Formula  Space group  System  Method  Remark  E_surf [J/m^2]
AcNaPo2  R-3m  (11-20) slab, 9.6 Å film  SCAN  doubtful: it includes the strain energy of another functional's geometry  0.53
Hf3O  P6_322  (11-20) slab, 5.5 Å film  DFT-PBEsol  -  2.47
AuPtRh2Mg4  R-3m  (10-10) slab, 3.8 Å film  BEEF-vdW  doubtful: it includes the strain energy of another functional's geometry  1.48
Ir3Cr  Pmmn  (001) slab, 9.3 Å film  vdW-DF-C09  doubtful: it includes the strain energy of another functional's geometry  3.77
OsZrAs  P-62m  (10-10) slab, 11.3 Å film  rev-vdW-DF2  doubtful: it includes the strain energy of another functional's geometry  2.21
PdAuIn  R-3m  (11-20) surface, 8.8 Å film  rev-vdW-DF2  doubtful: it includes the strain energy of another functional's geometry  0.91
TcKRb2O4  I-4  (100) slab, 12.7 Å film  SevenNet-l3i5 (machine-learned potential)  -  0.11
Zn2CdSTe2  I-4m2  (100) slab, 4.2 Å film  DFT-HSE06  -  0.19
ZnBa2  I4/mmm  (110) slab, 5.7 Å film  DFT-PBEsol  -  0.42
Sn3InPt2Sr2  Cm  (010) slab, 8.9 Å film  DFT-r2SCAN  -  0.88
AgCo5Ti4  P4/mmm  (110) slab, 6.3 Å film  PET-OMat-S (machine-learned potential)  -  1.80
GaInAuCa  C2/m  (100) slab, 10.4 Å film  DFT-HSE06  doubtful: it includes the strain energy of another functional's geometry  0.75
ZnK4Sb2  R-3m  (11-20) slab, 8.9 Å film  MACE-MPA-0 (machine-learned potential)  -  0.25
La3W2N6  I4/mmm  (101) surface, 3.9 Å film  r2SCAN+SOC  doubtful: it includes the strain energy of another functional's geometry  1.44
W3TaN4  P-6m2  (11-20) slab, 7.2 Å film  DFT-PBEsol  -  2.29
PdSe  R3m  (11-20) slab, 15.9 Å film  rMS-RPBEl  doubtful: it includes the strain energy of another functional's geometry  0.30
Al4RhRu3  P4/mmm  (110) slab, 4.2 Å film  SOGGA  doubtful: it includes the strain energy of another functional's geometry  2.79
Cu3Zr  P6_3/mmc  (10-10) slab, 9.7 Å film  GAM  doubtful: it includes the strain energy of another functional's geometry  1.66
Mo3W2Nb2  C2/m  (001) slab, 7.0 Å film  PET-MAD-S 1.6 (machine-learned potential)  -  3.49
BaKSb  P6_3/mmc  (11-20) slab, 8.9 Å film  AM05  -  0.47
Al3Ir  Pnma  (110) slab, 7.8 Å film  PET-OMAD-S (machine-learned potential)  -  1.53
NiCu3  P-6m2  (11-20) surface, 3.7 Å film  DFT-r2SCAN  doubtful: it includes the strain energy of another functional's geometry  1.93
YB  Cmcm  (100) slab, 7.0 Å film  DFT-r2SCAN  -  1.72
AlScGe  C2/m  (100) slab, 16.4 Å film  DFT-HSE06  doubtful: it includes the strain energy of another functional's geometry  1.02
Mn3B2  P4/mbm  (101) slab, 6.4 Å film  PET-OMat-S (machine-learned potential)  -  3.10
Mo2WNb3  Imma  (001) slab, 6.8 Å film  DFT-PBEsol  -  3.04
Zr5Te4  I4/m  (001) surface, 5.7 Å film  DFT-r2SCAN  -  1.08
CoNiCu2  P-6m2  (11-20) surface, 3.7 Å film  MACE-MPA-0 (machine-learned potential)  -  1.92
ZnCdS2  Cm  (010) slab, 3.9 Å film  HISS  doubtful: it includes the strain energy of another functional's geometry  0.37
InTlF3  I4/mmm  (100) slab, 8.6 Å film  DFT (LDA)  doubtful: it includes the strain energy of another functional's geometry  0.37
MnCaF6  Fm-3m  (001) slab, 8.1 Å film  PET-OMat-S (machine-learned potential)  -  0.25
Ti4Zr  I4/m  (001) slab, 8.3 Å film  DFT-PBEsol  -  1.75